C13H9Cu2IN4 (P21/m) by r2SCAN+rVV10 => number of electrons in occupied 1s states per H atom 0.6, centroid of the occupied H 1s PDOS (E_VBM = 0) -7.04 eV, number of electrons in occupied 5p states per I atom 5.6, centroid of the occupied I 5p PDOS (E_VBM = 0) -1.95 eV
AcInO3 (Pnma, orthorhombic) by DFT (r2SCAN) => number of electrons in occupied 5f states per Ac atom 0.4, centroid of the occupied Ac 5f PDOS (E_VBM = 0) -1.87 eV, number of electrons in occupied 2p states per O atom 4.9, centroid of the occupied O 2p PDOS (E_VBM = 0) -1.50 eV
ZnScInTe3 (P21/m) by r2SCAN+rVV10 => number of electrons in occupied 5p states per In atom 1.1, number of electrons in occupied 5s states per Te atom 1.8, centroid of the occupied Te 5s PDOS (E_VBM = 0) -11.37 eV, number of electrons in occupied 5p states per Te atom 4.7, centroid of the occupied Te 5p PDOS (E_VBM = 0) -2.80 eV
AcAgSeS (R-3m) by r2SCAN+rVV10 => number of electrons in occupied 4d states per Ag atom 9.9, centroid of the occupied Ag 4d PDOS (E_VBM = 0) -3.14 eV, number of electrons in occupied 6d states per Ac atom 1.8, number of electrons in occupied 5f states per Ac atom 0.5, centroid of the occupied Ac 5f PDOS (E_VBM = 0) -1.97 eV, number of electrons in occupied 4p states per Se atom 4.8
KCdUCl6 (P-31c, trigonal) by r2SCAN+U => number of electrons in occupied 3p states per K atom 6.0, centroid of the occupied K 3p PDOS (E_VBM = 0) -14.06 eV, number of electrons in occupied 4d states per Cd atom 10, centroid of the occupied Cd 4d PDOS (E_VBM = 0) -9.21 eV, number of electrons in occupied 6d states per U atom 1.6, number of electrons in occupied 5f states per U atom 3.2
Mg2NiSn2 (C2/m, monoclinic) by DFT (r2SCAN) => number of electrons in occupied 3d states per Ni atom 9.0, centroid of the occupied Ni 3d PDOS (E_F = 0) -1.87 eV, number of electrons in occupied 5s states per Sn atom 1.6, centroid of the occupied Sn 5s PDOS (E_F = 0) -7.63 eV, number of electrons in occupied 5p states per Sn atom 3.5, centroid of the occupied Sn 5p PDOS (E_F = 0) -3.01 eV
Ta2Nb3B6 (Cmmm, orthorhombic) by DFT (r2SCAN) => number of electrons in occupied 5d states per Ta atom 3.9, centroid of the occupied Ta 5d PDOS (E_F = 0) -3.57 eV, number of electrons in occupied 4d states per Nb atom 4.1, centroid of the occupied Nb 4d PDOS (E_F = 0) -3.64 eV, number of electrons in occupied 2p states per B atom 2.5, centroid of the occupied B 2p PDOS (E_F = 0) -5.16 eV
Hf2NiGeSi (C2/m) by DFT (r2SCAN) => number of electrons in occupied 4p states per Ge atom 3.0, centroid of the occupied Ge 4p PDOS (E_F = 0) -3.74 eV, number of electrons in occupied 3p states per Si atom 3.1, centroid of the occupied Si 3p PDOS (E_F = 0) -4.10 eV
La2Ni3GaSn4 (P-4m2, tetragonal) by DFT (r2SCAN) => number of electrons in occupied 5p states per Sn atom 2.8, centroid of the occupied Sn 5p PDOS (E_F = 0) -3.10 eV
KAg2GaF6 (P21/c) by DFT (r2SCAN) => number of electrons in occupied 3p states per K atom 6.0, centroid of the occupied K 3p PDOS (E_VBM = 0) -11.41 eV, number of electrons in occupied 4d states per Ag atom 10, centroid of the occupied Ag 4d PDOS (E_VBM = 0) -0.73 eV, number of electrons in occupied 4s states per Ga atom 0.4, centroid of the occupied Ga 4s PDOS (E_VBM = 0) -6.76 eV
Ta2Pt (Fmmm, orthorhombic) by DFT (r2SCAN) => number of electrons in occupied 5d states per Ta atom 4.0, centroid of the occupied Ta 5d PDOS (E_F = 0) -2.23 eV, number of electrons in occupied 5d states per Pt atom 8.8, centroid of the occupied Pt 5d PDOS (E_F = 0) -4.10 eV
LaNiSb (P63mc, hexagonal) by DFT (r2SCAN) => number of electrons in occupied 5s states per Sb atom 1.5, centroid of the occupied Sb 5s PDOS (E_F = 0) -9.78 eV, number of electrons in occupied 5p states per Sb atom 3.7, centroid of the occupied Sb 5p PDOS (E_F = 0) -3.08 eV
Pd6PtCu (P4/mmm, tetragonal) by DFT (r2SCAN) => number of electrons in occupied 4d states per Pd atom 9.3, centroid of the occupied Pd 4d PDOS (E_F = 0) -2.67 eV, number of electrons in occupied 5d states per Pt atom 9.0, centroid of the occupied Pt 5d PDOS (E_F = 0) -2.98 eV, number of electrons in occupied 3d states per Cu atom 9.8, centroid of the occupied Cu 3d PDOS (E_F = 0) -1.98 eV
Sc2TiRu5Si2 (P4/mbm, tetragonal) by DFT (r2SCAN) => number of electrons in occupied 3d states per Sc atom 1.7, centroid of the occupied Sc 3d PDOS (E_F = 0) -1.95 eV, number of electrons in occupied 3d states per Ti atom 2.7, centroid of the occupied Ti 3d PDOS (E_F = 0) -1.99 eV, number of electrons in occupied 4d states per Ru atom 7.5, centroid of the occupied Ru 4d PDOS (E_F = 0) -2.34 eV
C19H12N2O2S (P-1, triclinic) by r2SCAN+rVV10 => number of electrons in occupied 2p states per N atom 2.7, centroid of the occupied N 2p PDOS (E_VBM = 0) -5.57 eV, number of electrons in occupied 3p states per S atom 3.5, centroid of the occupied S 3p PDOS (E_VBM = 0) -3.77 eV
Ti2Nb3B6 (Cmmm, orthorhombic) by DFT (r2SCAN) => number of electrons in occupied 3d states per Ti atom 2.8, centroid of the occupied Ti 3d PDOS (E_F = 0) -2.11 eV, number of electrons in occupied 4d states per Nb atom 4.1, centroid of the occupied Nb 4d PDOS (E_F = 0) -3.06 eV, number of electrons in occupied 2p states per B atom 2.5, centroid of the occupied B 2p PDOS (E_F = 0) -4.37 eV